Calculated properties

At the DFT (r2SCAN) level, RbNbO(AsO₄)Cl in #129 shows a volume of 19.3 Å³/atom. According to r2SCAN+rVV10, Cd₂SeS in #156 has a rms displacement at 298 K (Cd, c) of 0.145 Å, a rms displacement at 298 K (Cd, perpendicular to c) of 0.143 Å, a rms displacement at 298 K (Se, c) of 0.127 Å, a rms displacement at 298 K (Se, perpendicular to c) of 0.133 Å, a rms displacement at 298 K (S, c) of 0.127 Å and a rms displacement at 298 K (S, perpendicular to c) of 0.122 Å. At the DFT (r2SCAN) level, barium zinc fluoride (BaZnF₄) in #36 shows a strongest Raman line of 254 cm-1, a strongest Raman line percent of area of 16, a strongest Raman line efficiency of 6.5 ×10⁻⁹ per cm per sr, a total Raman efficiency of 41 ×10⁻⁹ per cm per sr and a mean electronic permittivity of 2.41. According to DFT (r2SCAN), Y₅ScN₆ in #12 has a nearest neighbours (Sc–N) of 2.36 Å and a nearest neighbours (Y–N) of 2.40 Å. According to r2SCAN+SOC, electrons in HgZnS2 in Cm has a Seebeck coefficient at 300 K (doping 1e+18 per cm³) of -225 μV/K, a Seebeck coefficient at 300 K (doping 1e+19 per cm³) of -79 μV/K and a Seebeck coefficient at 300 K (doping 1e+20 per cm³) of -24 μV/K. At the DFT (r2SCAN) level, β-lead dioxide in #136 shows a compliances at 0 K (S11 + S12) of 6.60 1/TPa, a compliances at 0 K (S13) of -2.99 1/TPa and a compliances at 0 K (S33) of 6.41 1/TPa. According to r2SCAN+SOC, mobile holes (h⁺) in Ba₂AgScO₄ in #123 has a highest power factor over relaxation time (300 K) of 20 ×10¹⁰ W/(m K² s), a highest power factor over relaxation time (600 K) of 41 ×10¹⁰ W/(m K² s) and a highest power factor over relaxation time (900 K) of 52 ×10¹⁰ W/(m K² s). According to r2SCAN+SOC, mobile holes (h⁺) in AgSb(SO₄)₂ in #148 has a Seebeck coefficient at 900 K (doping 1e+18 per cm³) of 831 μV/K, a Seebeck coefficient at 900 K (doping 1e+19 per cm³) of 633 μV/K, a Seebeck coefficient at 900 K (doping 1e+20 per cm³) of 434 μV/K and a Seebeck coefficient at 900 K (doping 1e+21 per cm³) of 231 μV/K.